| Crystal | System | Method | Result |
|---|---|---|---|
| gaseous As(O)H | name: hydridooxoarsenic | ωB97M-V//ωB97X-D3(BJ) | O 2p share of the orbital emptied by vertical ionization 63 %; H 1s share of the orbital emptied by vertical ionization 16 %; As 4p share of the orbital emptied by vertical ionization 12 %; As 4s share of the orbital emptied by vertical ionization 6 %; root-mean-square radius of the orbital emptied by vertical ionization 1.5 Å |
| gaseous C2F5COF | name: pentafluoropropionyl fluoride | ωB97M-V//ωB97X-D3(BJ) | O 2p share of the orbital emptied by vertical ionization 58 %; F 2p share of the orbital emptied by vertical ionization 23 %; C 2p share of the orbital emptied by vertical ionization 14 %; root-mean-square radius of the orbital emptied by vertical ionization 1.7 Å |